DFT results

We ran r2SCAN on an O atom (bonded to 2 In and 2 Zn; 3.92 Å from the defect) at two interstitial H from a split H2 (charge 0; as one H on metal and a hydroxyl; the metals nearest to either H are Zn at 1.8 Å, In at 2.0 Å, Zn at 2.5 Å, In at 2.6 Å and In at 2.6 Å) in amorphous indium zinc oxide with an atomic In:Zn ratio of 2:1 (remark: such values missed their lab check; a learned potential made the glass) and found that its quadrupole coupling C_Q of ¹⁷O is -3.57 MHz and its field-gradient asymmetry η is 0.78.

We ran LAK on r2SCAN geometries on an O atom (bonded to 2 In, 1 Ga and 1 Zn at 1.96 to 2.17 Å) in amorphous In-Ga-Zn oxide (In:Ga:Zn = 1:4:1) (defect-free, quenched sample 4) (remark: such values missed their lab check; a learned potential made the glass) and found that its quadrupole coupling C_Q of ¹⁷O is -1.37 MHz.

We ran r2SCAN on an O atom (bonded to 1 In and 2 Ga; 3.47 Å from the defect) at an O vacancy with one H 4.2 Å away (charge -1; as H on metal; the missing O was bonded to 2 In and 1 Zn; the metals nearest to the vacant site are In at 1.6 Å, In at 1.8 Å, Zn at 2.2 Å, Zn at 2.6 Å and In at 3.4 Å) in amorphous InGaZnO4 of low density (5.24 g/cm³) (remark: such values missed their lab check; a learned potential made the glass; metals trap two of the electrons, and in HSE06 such forms are almost never as stable as charge +1) and found that its quadrupole coupling C_Q of ¹⁷O is 4.53 MHz and its field-gradient asymmetry η is 0.58.

When an O atom (bonded to 2 Ga and 2 Zn; 2.52 Å from the defect) at an O vacancy with one H 3.9 Å away (charge -1; as H on metal; the missing O was bonded to 1 Ga and 3 Zn; the metals nearest to the vacant site are Zn at 1.5 Å, Zn at 1.6 Å, Zn at 1.8 Å, Zn at 2.0 Å and Zn at 3.3 Å) in amorphous gallium zinc oxide with an atomic Ga:Zn ratio of 1:2 is calculated with LAK on r2SCAN geometries (remark: such values missed their lab check; a learned potential made the glass; metals trap two of the electrons, and in HSE06 such forms are almost never as stable as charge +1), the quadrupole coupling C_Q of ¹⁷O is -2.69 MHz.

We ran LAK on r2SCAN geometries on an O atom (bonded to 3 In and 1 Ga at 1.83 to 2.36 Å) in amorphous indium gallium oxide with an atomic In:Ga ratio of 2:1 (pristine, quenched model 7) (remark: such values missed their lab check; a learned potential made the glass) and found that its quadrupole coupling C_Q of ¹⁷O is 4.04 MHz.

We ran r2SCAN with semicore states on an O atom (bonded to 1 In and 2 Ga at 1.84 to 2.12 Å) in amorphous indium gallium oxide with an atomic In:Ga ratio of 1:2 (pristine, quenched model 5) (remark: such values missed their lab check; a learned potential made the glass) and found that its quadrupole coupling C_Q of ¹⁷O is 5.01 MHz.

When an O atom (bonded to 3 In and 1 Zn at 2.03 to 2.26 Å) in amorphous phase of In-Ga-Zn-O with 3:1:1 cation stoichiometry (pristine, quenched model 6) is calculated with LAK on r2SCAN geometries (remark: such values missed their lab check; a learned potential made the glass), the quadrupole coupling C_Q of ¹⁷O is 2.38 MHz.

When an O atom (bonded to 3 Ga; 3.74 Å from the defect) at interstitial H (charge +1; as a hydroxyl; nearest metals Ga at 2.3 Å, Ga at 2.4 Å, Ga at 2.6 Å, Zn at 2.6 Å and Zn at 3.0 Å) in amorphous Ga-Zn oxide (Ga:Zn = 2:1) is calculated with LAK on r2SCAN geometries (remark: such values missed their lab check; a learned potential made the glass), the quadrupole coupling C_Q of ¹⁷O is 5.65 MHz.

When an O atom (bonded to 1 In and 2 Zn at 1.92 to 2.06 Å) in amorphous phase of In-Ga-Zn-O with 2:3:1 cation stoichiometry (pristine, quenched model 6) is calculated with r2SCAN with semicore states (remark: such values missed their lab check; a learned potential made the glass), the quadrupole coupling C_Q of ¹⁷O is 3.77 MHz.

We ran r2SCAN with semicore states on an O atom (bonded to 1 Ga and 2 Zn at 1.80 to 1.91 Å) in amorphous gallium zinc oxide with an atomic Ga:Zn ratio of 1:1 (pristine, quenched model 8) (remark: such values missed their lab check; a learned potential made the glass) and found that its quadrupole coupling C_Q of ¹⁷O is 5.05 MHz.

We ran r2SCAN on an O atom (bonded to 2 In and 1 Ga; 3.47 Å from the defect) at interstitial H (charge -1; as H on metal; nearest metals In at 1.8 Å, Zn at 2.7 Å, In at 2.9 Å, In at 3.3 Å and Ga at 3.3 Å) in amorphous phase of In-Ga-Zn-O with 10:1:1 cation stoichiometry (remark: such values missed their lab check; a learned potential made the glass; the structure isn't a minimum in HSE06; usually not the lowest form at this charge) and found that its quadrupole coupling C_Q of ¹⁷O is -4.94 MHz and its field-gradient asymmetry η is 0.69.

When an O atom (bonded to 1 In and 3 Zn; 3.30 Å from the defect) at an O vacancy holding one H (charge -1; as H on metal; the missing O was bonded to 2 In and 1 Zn; nearest metals In at 1.7 Å, Zn at 1.8 Å, In at 2.6 Å, Zn at 2.8 Å and In at 3.0 Å) in amorphous indium zinc oxide with an atomic In:Zn ratio of 1:5 is calculated with HSE06 on r2SCAN geometries (remark: such values missed their lab check; a learned potential made the glass; it may ionize in a larger cell; metals trap two of the electrons, and in HSE06 such forms are almost never as stable as charge +1), the quadrupole coupling C_Q of ¹⁷O is 2.79 MHz.

When an O atom (bonded to 1 In, 1 Ga and 1 Zn; to 1 In, 1 Ga and 2 Zn without the defect; 2.48 Å from the defect) at an O vacancy (charge 0; the missing O was bonded to 2 In and 2 Zn; nearest metals Zn at 1.4 Å, In at 1.8 Å, Zn at 2.3 Å, In at 3.1 Å and Zn at 3.2 Å) in amorphous phase of In-Ga-Zn-O with 1:3:2 cation stoichiometry is calculated with LAK on r2SCAN geometries (remark: such values missed their lab check; a learned potential made the glass; the sign means little, as η is near 1), the quadrupole coupling C_Q of ¹⁷O is -3.70 MHz.

When an O atom (bonded to 1 In and 2 Zn; 3.88 Å from the defect) at an O vacancy with one H 3.4 Å away (charge -1; as H on metal; the missing O was bonded to 1 Ga and 3 Zn; the metals nearest to the vacant site are Zn at 1.5 Å, Ga at 1.6 Å, Zn at 2.8 Å, Zn at 3.3 Å and Zn at 3.4 Å) in amorphous phase of In-Ga-Zn-O with 1:1:2 cation stoichiometry is calculated with LAK on r2SCAN geometries (remark: such values missed their lab check; a learned potential made the glass; metals trap two of the electrons, and in HSE06 such forms are almost never as stable as charge +1), the quadrupole coupling C_Q of ¹⁷O is 5.36 MHz.

When an O atom (bonded to 3 In and 1 Zn; 3.83 Å from the defect) at an O vacancy (charge +2; the missing O was bonded to 3 In; nearest metals In at 2.2 Å, In at 2.4 Å, In at 2.7 Å, Zn at 2.9 Å and In at 3.4 Å) in amorphous indium zinc oxide with an atomic In:Zn ratio of 5:1 is calculated with LAK on r2SCAN geometries (remark: such values missed their lab check; a learned potential made the glass), the quadrupole coupling C_Q of ¹⁷O is 2.08 MHz.

When an O atom (bonded to 2 In and 1 Ga; 3.13 Å from the defect) at an O vacancy (charge 0; the missing O was bonded to 2 In, 1 Ga and 1 Zn; nearest metals Zn at 1.7 Å, Ga at 1.7 Å, In at 2.4 Å, In at 2.4 Å and Ga at 3.3 Å) in amorphous phase of In-Ga-Zn-O with 4:1:1 cation stoichiometry is calculated with LAK on r2SCAN geometries (remark: such values missed their lab check; a learned potential made the glass), the quadrupole coupling C_Q of ¹⁷O is 5.16 MHz.

When an O atom (bonded to 2 In and 2 Zn; 3.78 Å from the defect) at interstitial H (charge -1; as a hydroxyl; nearest metals In at 2.5 Å, In at 2.7 Å, In at 2.8 Å, In at 2.8 Å and In at 3.1 Å) in amorphous indium zinc oxide with an atomic In:Zn ratio of 1:1 is calculated with r2SCAN (remark: such values missed their lab check; a learned potential made the glass; it may ionize in a larger cell; metals trap two of the electrons, and in HSE06 such forms are almost never as stable as charge +1), the quadrupole coupling C_Q of ¹⁷O is 2.04 MHz and the field-gradient asymmetry η is 0.53.

We ran r2SCAN with semicore states on an O atom (bonded to 3 Ga at 1.84 to 1.96 Å) in glassy Ga2O3 (pristine, quenched model 7) (remark: such values missed their lab check; a learned potential made the glass) and found that its quadrupole coupling C_Q of ¹⁷O is 6.13 MHz.

We ran LAK on r2SCAN geometries on an O atom (bonded to 1 Ga and 3 Zn at 1.85 to 2.16 Å) in amorphous phase of In-Ga-Zn-O with 1:3:6 cation stoichiometry (pristine, quenched model 5) (remark: such values missed their lab check; a learned potential made the glass) and found that its quadrupole coupling C_Q of ¹⁷O is 2.96 MHz.

We ran HSE06 on r2SCAN geometries on an O atom (bonded to 1 In, 1 Ga and 2 Zn; 2.82 Å from the defect) at an O vacancy holding one H (charge -1; as H on metal; the missing O was bonded to 2 In and 1 Ga; nearest metals Ga at 2.0 Å, In at 2.4 Å, In at 2.4 Å, Zn at 3.1 Å and Ga at 3.1 Å) in amorphous phase of In-Ga-Zn-O with 2:1:3 cation stoichiometry (remark: such values missed their lab check; a learned potential made the glass; it may ionize in a larger cell; metals trap two of the electrons, and in HSE06 such forms are almost never as stable as charge +1; includes a lasting rearrangement of the glass) and found that its quadrupole coupling C_Q of ¹⁷O is -2.55 MHz.

When an O atom (of a hydroxyl; neighbours Ga at 1.96 Å (which has 5 O), In at 2.21 Å (5 O), In at 2.46 Å (6 O); H at 0.974 Å; 0.97 Å from the defect) at an O vacancy holding two H (charge +2; as one H on metal and a hydroxyl; the missing O was bonded to 2 In and 2 Ga; nearest metals Ga at 1.7 Å, In at 2.3 Å, In at 2.4 Å, Ga at 2.6 Å and In at 3.5 Å) in amorphous phase of In-Ga-Zn-O with 3:2:1 cation stoichiometry is calculated with r2SCAN (remark: such values missed their lab check; a learned potential made the glass; the sign means little, as η is near 1), the quadrupole coupling C_Q of ¹⁷O is -5.93 MHz and the field-gradient asymmetry η is 0.88.

We ran LAK on r2SCAN geometries on an O atom (bonded to 2 In and 2 Ga at 1.91 to 2.43 Å) in amorphous In-Ga oxide (In:Ga = 1:5) (defect-free, quenched sample 8) (remark: such values missed their lab check; a learned potential made the glass) and found that its quadrupole coupling C_Q of ¹⁷O is -2.92 MHz.

When an O atom (bonded to 2 Ga and 1 Zn; 2.86 Å from the defect) at interstitial H (charge -1; as H on metal; nearest metals Zn at 1.7 Å, Zn at 1.8 Å, Zn at 2.9 Å, Zn at 3.0 Å and Ga at 3.1 Å) in amorphous gallium zinc oxide with an atomic Ga:Zn ratio of 1:5 is calculated with HSE06 on r2SCAN geometries (remark: such values missed their lab check; a learned potential made the glass; usually not the lowest form at this charge), the quadrupole coupling C_Q of ¹⁷O is 5.69 MHz.

We ran HSE06 on r2SCAN geometries on an O atom (bonded to 4 In; 3.78 Å from the defect) at two interstitial H from a split H2 (charge 0; as one H on metal and a hydroxyl; the metals nearest to either H are In at 1.7 Å, In at 2.7 Å, In at 2.8 Å, In at 2.9 Å and In at 3.2 Å) in glassy In2O3 (remark: such values missed their lab check; a learned potential made the glass; includes a lasting rearrangement of the glass) and found that its quadrupole coupling C_Q of ¹⁷O is 1.26 MHz.